{"formula": "Zn at the [1-10]-tilt Σ11 (113) symmetric grain boundary in fcc Ir", "case": "substitutional at Ir site, 2.72 solute atoms/nm²", "xc": "r2SCAN meta-GGA", "closest Zn-Ir approach [Å]": 2.55, "Bader partial charge on the Zn solute [e]": 0.66, "solute-induced expansion normal to the boundary (relative to the clean boundary) [Å]": -0.02}
{"formula": "a-InGaZnO4 (low density, 5.53 g/cc)", "case": "In atom (bonded to 6 O; to 5 O without the defect; 2.54 Å from the defect) at interstitial H (charge -1; as a hydroxyl; nearest metals In at 2.5 Å, Ga at 2.6 Å, In at 2.8 Å, In at 2.8 Å and Zn at 2.9 Å)", "xc": "LAK on r2SCAN geometries", "remark": "such values missed their lab check, which had only other elements; a learned potential made the glass; it may ionize in a larger cell; metals trap two of the electrons, and in HSE06 such forms are almost never as stable as charge +1", "¹¹⁵In nuclear quadrupole coupling constant (C_Q) [MHz]": 224}
{"formula": "AlN(0001) with 0.75 ML NH2 + 0.25 ML NH3 on the surface Al atoms", "case": "reaction N-H* + Ru(chd)(CO)3 → N-Ru(CO)3(chd·H)* (with further changes of bonds; Ru(chd)(CO)3 = tricarbonyl(1,3-cyclohexadiene)ruthenium), cell footprint 1.00 nm², gas pressure set to 10 Pa", "xc": "transition-state theory on r2SCAN+rVV10", "remark": "this method missed its lab check on sticking probabilities; includes a surface proton's move; other bonds change too; the polar slab has an unscreened field; the product can fall back, so it assumes a further step that takes 1 s; with estimated vibrations", "log10 of the net rate per site in s⁻¹ at 150 °C, ignoring competing reactions": -29.1, "log10 of the net rate per site in s⁻¹ at 250 °C, ignoring competing reactions": -26.1, "log10 of the net rate per site in s⁻¹ at 350 °C, ignoring competing reactions": -24.0, "log10 of the net rate per site in s⁻¹ at 450 °C, ignoring competing reactions": -22.6}
{"formula": "clean Ru(0001)", "case": "H2 adsorbed on a full inhibitor layer of hexafluoroacetylacetone (enol) (bound by Hhfac → C5HO2F6* + ½ H2; 2.5 per nm²), surface cell area 1.57 nm²", "xc": "r2SCAN+rVV10", "remark": "the adsorbed molecule has a nearly broken bond", "Δμz of the cell on adsorption, with z along the outward normal and positive meaning positive end outward [e Å]": -0.01, "adsorption-induced work function change [eV]": 0.01, "zero-point energy correction to the adsorption energy [eV]": 0.11, "entropy change on adsorption (harmonic approximation, 250 °C, 1 bar) [J/(mol K)]": -116}
{"formula": "hexagonal Ti (titanium)", "sg": "P63/mmc", "case": "vacancy-trapped fluorine, F coordinated by 5 Ti", "xc": "r2SCAN meta-GGA", "remark": "rough, from a coarse k-mesh", "trace of the relaxation volume tensor [Å³]": 0.3}
{"formula": "clean TiN (100) facet", "case": "reaction Ru(EtCp)2 → C14H17Ru* + H* (by C-H scission, with the H going to the surface's N; Ru(EtCp)2 = bis(ethylcyclopentadienyl)ruthenium), cell footprint 1.16 nm², gas pressure set to 10 Pa", "xc": "transition-state theory on optB88-vdW//r2SCAN+rVV10", "remark": "r2SCAN+rVV10 missed its lab check on sticking probabilities; crowded by its periodic images; its electronic state is in doubt; with estimated vibrations", "log k (base 10, k in s⁻¹) for the surface reaction from the adsorbed state at 250 °C": 4.6}
{"formula": "(11-20) slab in vacuum with 10 cation layers cleaved from bulk wurtzite ZnO (space group P6_3mc)", "case": "each face with 1 extra O in peroxide form per 29 Å² surface cell", "xc": "r2SCAN+rVV10", "remark": "not checked against measurements", "tensile (+) or compressive (−) surface stress along the cell's 5.20 Å axis [N/m]": 1.08, "surface stress τ transverse to the 5.20 Å unit-cell edge (τ > 0 tensile) [N/m]": -0.24, "unsigned shear surface stress along the cell's 5.20 Å side [N/m]": 0.00}
{"formula": "MoSi2-type Ti2Zn", "sg": "I4/mmm", "xc": "rev-vdW-DF2", "remark": "not checked against measurements", "temperature-dependent free energy of formation evaluated at 200 °C in the harmonic approximation [eV per atom]": -0.151, "temperature-dependent free energy of formation evaluated at 300 °C in the harmonic approximation [eV per atom]": -0.148, "temperature-dependent free energy of formation evaluated at 400 °C in the harmonic approximation [eV per atom]": -0.146}
{"formula": "interstitial O in non-crystalline Ga2O3", "case": "site optimized at q = 0 to a peroxide unit, with Ga neighbors 1.86 and 2.16 Å from one O and 1.90 and 2.16 Å from the other", "xc": "HSE06 (relaxed in HSE06)", "remark": "a learned potential made the glass; not checked against measurements, and a related check on crystals missed; the RPA puts such levels lower in energy; one site in one model", "E_CBM - E(0/2−) [eV]": 1.28}
{"formula": "dangling bond on a silicon atom with two Si and one O nearest neighbors, in the vicinity of the interface of the Si(001)/SiO2/HfO2 stack", "case": "0.5 Å above the lower Si(001)/SiO2 interface, in the Si, interface 4", "xc": "HSE06 hybrid DFT", "remark": "one site in one model; this method failed its lab check", "E − Ev of Si for the vertical +1 → 0 transition [eV]": 0.76, "Franck-Condon relaxation energy in charge state 0 after the vertical transition from +1 [eV]": 0.52, "mass-weighted atomic displacement on charge capture or emission, ΔQ (+1/0) [amu^½ Å]": 3.3}
{"formula": "dimerized Si(100)-(2×1) with one terminal Si-Cl bond per dimer atom", "case": "etch step (*Si)2SiCl2 + H2O(g) → (*Si)SiCl2(OH) + *SiH (H2O breaking the Si-Si back bond; once the site has reacted with 1 Cl2), cell area 1.18 nm²", "xc": "r2SCAN+rVV10", "remark": "includes the strain of a crowded layer; so low a frequency is only rough", "lower bound for the imaginary wavenumber at the transition state [cm^-1]": 77}
{"formula": "the reaction COOH* → CO* + OH* on Pt(111)", "xc": "rev-vdW-DF2", "remark": "this method missed its lab check", "forward activation barrier from the adsorbed reactant [eV]": 0.58}
{"formula": "gas-phase dissociative ionization e⁻ + AlMe2(iPr) → AlMe2⁺ + iPr + 2 e⁻", "xc": "CCSD(T)//ωB97X-D3(BJ)", "remark": "not checked against measurements", "thermochemical threshold Eth(0 K) [eV]": 9.28}
{"formula": "Al6Re", "sg": "Cmcm", "case": "Re on Al's site, the 8e Al site", "xc": "RPBE + dilute-defect thermodynamics", "remark": "not checked against measurements", "effective E_f of the defect in stoichiometric material at low T [eV]": 2.26}
{"formula": "a free-standing (011) film of 8 cation layers cut from polar orthorhombic (Pca21) ZrO2", "case": "polar axis c, with 1 HCl taken up on each face per 38 Å² cell", "xc": "r2SCAN+rVV10", "remark": "not checked against measurements; it may have no barrier to the lower form; only metastable", "⟨q_Bader⟩ of cations in cation layer 7 (numbered from the surface that P points to) [e]": 2.67, "⟨q_Bader⟩ of cations in cation layer 8 (numbered from the surface that P points to) [e]": 2.64}
{"formula": "gas-phase reaction IrCp(C2H4)2 → Ir(C2H4)2 + Cp", "xc": "CCSD(T)//PBE0-D3(BJ)", "remark": "not checked against measurements", "DH_298 (bond dissociation enthalpy) [kJ/mol]": 371.5}
{"formula": "gas-phase reaction CH2CHI → C2H2 + HI", "xc": "rev-vdW-DF2//PBE0-D3(BJ)", "remark": "not checked against measurements", "ΔH_298K of reaction [kJ/mol]": 139.4}
{"formula": "Mo(321) with adsorbed SiHI", "xc": "RPBE//rev-vdW-DF2", "remark": "the same calculation in rev-vdW-DF2 missed its lab check; some starts fell apart, so it may be short-lived", "formation energy (gas-phase references: SiH4, HI, H2) [eV]": -2.01}
{"formula": "the reaction chd* → cyclo[CH2CHCHCHCHCH]* + H* on Al-terminated γ-TiAl(110)", "case": "chd: 1,3-cyclohexadiene", "xc": "rev-vdW-DF2", "remark": "this method missed its lab check", "forward activation barrier from the adsorbed reactant [eV]": 0.78, "apparent activation barrier, referenced to the gas-phase reactant [eV]": 0.13}
{"formula": "gaseous PH3", "case": "name: phosphine", "xc": "binary-encounter-Bethe (BEB) theory on Hartree-Fock orbitals with an ωB97M-V threshold", "remark": "not checked against measurements", "maximum total ionisation cross section by electron impact [Å²]": 4.86, "electron energy at the ionization cross section maximum [eV]": 60}
{"formula": "α-quartz silicon(IV) oxide", "sg": "P3221", "case": "nearest-neighbor Cu(i)–B(Si) pair, charge -1, spin 1/2, about C2 symmetry, nucleus: O with 2 Si at 1.61 to 1.62 Å, 3.39 Å from the atom with the most spin, mean of 2 alike", "xc": "HSE06 hybrid DFT", "remark": "this charge is never the stable one", "¹⁷O A-tensor eigenvalue of smallest magnitude [MHz]": -4.91, "¹⁷O HFC principal value Aii (second largest in magnitude) [MHz]": -4.98, "principal component of A(¹⁷O) with the largest absolute value [MHz]": -7.11, "core correction A1c to the ¹⁷O Fermi-contact hyperfine coupling [MHz]": 0.29}
{"formula": "gas-phase reaction La(vinyl)Cl2 → LaCl2 + vinyl", "xc": "a collision-limit estimate on r2SCAN-D4//PBE0-D3(BJ)", "remark": "not checked against measurements", "maximum possible log10 k∞ at 200 °C, k∞ in s⁻¹": -16.4, "maximum possible log10 k∞ at 300 °C, k∞ in s⁻¹": -10.3, "maximum possible log10 k∞ at 400 °C, k∞ in s⁻¹": -6.0}
{"formula": "ferroelectric o-phase (Pca21) Hf0.5Zr0.5O2 (001) layer between two grounded Pt (110) contacts", "case": "8 cation planes thick, ordered alloy, fcc Pt strained to fit the film, abrupt single-domain model, polarization counted from cubic fluorite, polarized from bottom to top, with one O moved from the film's outermost layer into the electrode at the top interface, one per 79 Å², neutral cell, planes counted from the interface that the polarization points away from", "xc": "r2SCAN+rVV10", "remark": "not checked against measurements; the electrode is strained by up to 5.7%; an electrode reconstructed; the defect is spread over several sites", "layer-resolved out-of-plane cation–anion polar shift (cation layer 2) [Å]": 0.31, "layer-resolved out-of-plane cation–anion polar shift (cation layer 3) [Å]": 0.32, "layer-resolved out-of-plane cation–anion polar shift (cation layer 4) [Å]": 0.32, "layer-resolved out-of-plane cation–anion polar shift (cation layer 5) [Å]": 0.32, "layer-resolved out-of-plane cation–anion polar shift (cation layer 6) [Å]": 0.33, "layer-resolved out-of-plane cation–anion polar shift (cation layer 7) [Å]": 0.34}
{"formula": "Ag self-diffusion along the Σ11 (113)[1-10] symmetric tilt grain boundary in fcc Ag", "xc": "RPBE", "remark": "the same calculation in r2SCAN missed its lab check", "energy barrier for silver-vacancy migration parallel to [1-10] [eV]": 0.17, "energy barrier for silver-vacancy migration parallel to [33-2] [eV]": 0.50, "Em(Ag_i) along [1-10], self-interstitial [eV]": 0.30}